DFT results

When Cu(Hf) in monoclinic HfO2 [P21/c, #14] (1×10²⁰ defects per cm³ in the -2 charge state, 1 unpaired spin each, Cu displaced from the lattice site, without phonon-carrier scattering) is calculated with r2SCAN + T-matrix and Boltzmann transport (remark: this method missed its lab check on dopants that give free carriers; leaves out scattering by the defect's spin or reorientation; the host's anharmonic force constants fit less well than usual), the average mass-only phonon-defect scattering rate at 1.5 THz is 0.45 ns⁻¹, the average mass-only phonon-defect scattering rate at 2 THz is 1.4 ns⁻¹, the average mass-only phonon-defect scattering rate at 3 THz is 9.1 ns⁻¹, the average mass-only phonon-defect scattering rate at 4 THz is 32 ns⁻¹, the average mass-only phonon-defect scattering rate at 6 THz is 46 ns⁻¹ and the average mass-only phonon-defect scattering rate at 8 THz is 37 ns⁻¹.

When Sr(C) in C [Fd-3m, #227] (charge state +1, 3 unpaired electrons, free-carrier scattering neglected, defect concentration 1 × 10²⁰ cm⁻³) is calculated with PBEsol (partly with r2SCAN force constants) + T-matrix and Boltzmann transport (remark: the same calculation in r2SCAN missed its lab check on dopants that give free carriers; leaves out scattering by the defect's spin or reorientation; from a small supercell, whose images affect the defect strongly), the average mass-only phonon-defect scattering rate at 4 THz is 2.7 ns⁻¹, the average mass-only phonon-defect scattering rate at 6 THz is 31 ns⁻¹, the average mass-only phonon-defect scattering rate at 8 THz is 440 ns⁻¹, the average mass-only phonon-defect scattering rate at 12 THz is 140 ns⁻¹, the average mass-only phonon-defect scattering rate at 16 THz is 65 ns⁻¹ and the average mass-only phonon-defect scattering rate at 24 THz is 79 ns⁻¹.

When Cr(B) in cubic BP (1E20 defects/cc, defect charge -1, free-carrier scattering off) is calculated with r2SCAN + T-matrix and Boltzmann transport (remark: this method missed its lab check on dopants that give free carriers), the average mass-only phonon-defect scattering rate at 1.5 THz is 0.065 ns⁻¹, the average mass-only phonon-defect scattering rate at 2 THz is 0.22 ns⁻¹, the average mass-only phonon-defect scattering rate at 3 THz is 1.4 ns⁻¹, the average mass-only phonon-defect scattering rate at 4 THz is 6.8 ns⁻¹, the average mass-only phonon-defect scattering rate at 6 THz is 130 ns⁻¹ and the average mass-only phonon-defect scattering rate at 8 THz is 82 ns⁻¹.

We ran HSE06 (partly with r2SCAN force constants) + T-matrix and Boltzmann transport on Co(Sn) in rutile SnO2 (charge 0, 1 unpaired e⁻, defect conc. 1E20/cm³) (remark: the same calculation in r2SCAN missed its lab check; leaves out scattering by the defect's spin or reorientation) and found that its average mass-only phonon-defect scattering rate at 1.5 THz is 0.19 ns⁻¹, its average mass-only phonon-defect scattering rate at 2 THz is 0.65 ns⁻¹, its average mass-only phonon-defect scattering rate at 3 THz is 4.1 ns⁻¹, its average mass-only phonon-defect scattering rate at 4 THz is 20 ns⁻¹, its average mass-only phonon-defect scattering rate at 6 THz is 40 ns⁻¹ and its average mass-only phonon-defect scattering rate at 8 THz is 29 ns⁻¹.

When Sr(In) in ZnInGaO4 [R3m, #160] (ordered model, q = -1, n_def = 1×10²⁰ cm⁻³, without phonon-carrier scattering) is calculated with PBEsol (partly with r2SCAN force constants) + T-matrix and Boltzmann transport (remark: the same calculation in r2SCAN missed its lab check on dopants that give free carriers; the real, disordered material conducts heat much less well), the average mass-only phonon-defect scattering rate at 0.5 THz is 0.00097 ns⁻¹, the average mass-only phonon-defect scattering rate at 1 THz is 0.015 ns⁻¹, the average mass-only phonon-defect scattering rate at 1.5 THz is 0.083 ns⁻¹, the average mass-only phonon-defect scattering rate at 2 THz is 0.23 ns⁻¹, the average mass-only phonon-defect scattering rate at 3 THz is 10 ns⁻¹ and the average mass-only phonon-defect scattering rate at 4 THz is 6.0 ns⁻¹.

When W(Ga) in β-Ga2O3 (octahedral Ga site, charge state +2, 1 unpaired electron, no phonon–free-carrier scattering, 1×10²⁰ cm⁻³) is calculated with r2SCAN + T-matrix and Boltzmann transport (remark: this method missed its lab check on dopants that give free carriers; leaves out scattering by the defect's spin or reorientation; the longest shear waves are probably too slow), the average mass-only phonon-defect scattering rate at 1 THz is 0.25 ns⁻¹.